Q: What does HSE give for S on O's site next to interstitial Cu in monoclinic HfO2 in P21/c (in its lowest form at each charge) (remark: not checked against measurements)?
A: The relaxation volume for q = +1, E_F at the VBM is 8.7 Å^3, the relaxation volume (charge state +1, electron reservoir at the CBM) is 8.7 Å^3, the sensitivity of the defect formation energy to biaxial tensile strain in the (001) plane, charge state +1, electron chemical potential at the VBM is -342 meV/% and the slope of defect formation energy vs. tensile strain, uniaxial stress along [100], charge +1, Fermi level at the valence band edge is -10 meV/%.

Task: estimate the RPBE result for a Ge dangling bond (backed by three O) near the interface of GeO2 on Ge(001) (3.7 Å into the amorphous GeO2 from interface 2, total charge 0, reaction: Ge-H + HCl → Ge-Cl + H2) (remark: one path at one site in one model; an end point may not be fully relaxed; the reactants have a lower arrangement; not checked against measurements).
Answer: E_a (forward) 2.43 eV and reaction energy ΔE_r (E_FS − E_IS) 0.77 eV

Q: What does r²SCAN give for an O atom (bonded to 1 In and 2 Ga at 1.83 to 2.08 Å) in non-crystalline In-Ga oxide of metal composition In:Ga = 1:2 (quenched structure 4, no defects) (remark: such values missed their lab check; a learned potential made the glass)?
A: The ¹⁷O QCC (C_Q) is 5.70 MHz and the EFG asymmetry parameter η is 0.68.

Q: What does r²SCAN give for an O atom (bonded to 3 In and 1 Ga; 2.65 Å from the defect) at an O vacancy holding two H (charge +2; as one H on metal and a hydroxyl; the missing O was bonded to 3 In and 1 Ga; nearest metals In at 2.1 Å, In at 2.2 Å, Ga at 2.4 Å, In at 2.4 Å and Ga at 3.7 Å) in amorphous In-Ga-Zn-O (In:Ga:Zn = 3:2:1) (remark: such values missed their lab check; a learned potential made the glass; the sign means little, as η is near 1)?
A: The ¹⁷O QCC (C_Q) is 1.82 MHz and the EFG asymmetry parameter η is 0.93.

Q: What does PBEsol on r²SCAN+rVV10 geometries give for a free-standing (112) film of 8 cation layers cut from tetragonal (P42/nmc) ZrO2 (indexed on a 3.6 × 3.6 × 5.2 Å cell, with 1 H2O taken up on each face per 37 Å² cell) (remark: the same calculation in r2SCAN+rVV10 missed its lab check; the bare film is only metastable; it may have no barrier to the lower form; only metastable)?
A: The total-energy change on adsorption per H₂O added to the pristine slab (negative if stabilizing) is -2.147 eV.

Q: What does LAK on r²SCAN geometries give for a Ga atom (bonded to 4 O; 3.29 Å from the defect) at interstitial H (charge -1; as H on metal; nearest metals Ga at 1.6 Å, Ga at 2.3 Å, Ga at 2.4 Å, Ga at 2.8 Å and Ga at 3.0 Å) in non-crystalline In-Ga oxide of metal composition In:Ga = 1:5 (remark: such values missed their lab check; a learned potential made the glass; usually not the lowest form at this charge)?
A: The C_Q(⁷¹Ga) is 24.9 MHz.

Q: What does r²SCAN give for the V_Ni–C complex in nickel silicide NiSi₂ in Fm3̄m, #225 (C at a site neighboring 4 Si)?
A: The C Bader charge is -2.54 e and the QTAIM atomic basin volume of C is 14.8 Å^3.

Task: estimate the r²SCAN-D4/SMD//B3LYP-D4 with no outer waters result for the aqueous conversion of [Ba(C3H2O4)(OH)(H2O)5]⁻ (distorted capped trigonal prismatic, singlet, ligand bound by 1 carboxyl O) to [Ba(C3H2O4)(OH)(H2O)4]⁻ (capped octahedral, singlet, ligand bound by 2 carboxyl O) (balanced by liquid water; ligand, in any protonation state: malonate) (remark: not checked against measurements).
Answer: standard-state Gibbs free energy change (25 °C) -6.2 kJ/mol

Q: What does r²SCAN give for a Ga atom (bonded to 4 O; 2.89 Å from the defect) at an O vacancy (charge +2; the missing O was bonded to 3 Ga; nearest metals Ga at 1.7 Å, Ga at 2.4 Å, Ga at 2.7 Å, Ga at 2.9 Å and Ga at 3.2 Å) in amorphous Ga-Zn oxide (Ga:Zn = 5:1) (remark: not checked against measurements; a learned potential made the glass; without the cell's charged background, about 0.2 eV higher per unit of positive charge; with the core hole its sign may differ)?
A: The ΔE_B(Ga 1s, initial state) with respect to the pristine-film Ga average is 0.05 eV and the initial-state Ga 1s core-level binding energy shift relative to the same atom in the defect-free structure is 0.10 eV.

Q: What does DFT-LDA give for Hf₀.₅Zr₀.₅O₂:Se in the polar Pca21 orthorhombic phase, 1.56% anion-site substitution (σ = 0, Hf₁₆Zr₁₆O₆₃Se SQS (one configuration), homogeneous P reversal through P4_2/nmc) (remark: not checked against measurements; the tetragonal structure is distorted)?
A: The ferroelectric switching energy barrier is 72.7 meV per formula unit, the ΔE(reversed − initial), same dopant site occupancy is 3.7 meV per formula unit and the ½ΔP on switching, c-axis component is 57.2 μC/cm².

Task: estimate the GGA-PBEsol result for the band of the rock of CH3 bonded to C (mixed with the skeletal bend at C bonded to three C and O; skeletal bend at Hf bonded to two Cl and three O; the 5th highest in wavenumber of 5 such; one mode per cell) at the reacting site after the step O-HfCl3* + tBuOH → O-HfCl2(OtBu)* + HCl (earlier: HfCl4 binds at O-H and loses Cl as HCl) on α-cristobalite SiO2(101) with 4.9 single silanols per nm² (1.6 nm² cell) (remark: such values missed their lab check in r2SCAN+rVV10; the product may have lower forms).
Answer: harmonic vibrational frequency 438 cm⁻¹

Task: estimate the PBEsol ΔSCF on r²SCAN+rVV10 geometries result for an N atom (in a molecule with no bond to the surface; bonded to H, C and Si; donating an H bond to O) of intact adsorbed SiH2(NHtBu)2 on hydroxylated α-Al₂O₃(0001) termination with 15.3 μ-OH/nm² (surface coverage 0.73 nm⁻²) (remark: not checked against measurements).
Answer: core-level N 1s binding-energy shift (relative to N bonded to H, C and Si in gaseous SiH2(NHtBu)2) -1.13 eV